Calculated properties

Calculations on ReMgO3 (R3c, rhombohedral) with r2SCAN meta-GGA yield an atomic volume of 11 Å3/atom.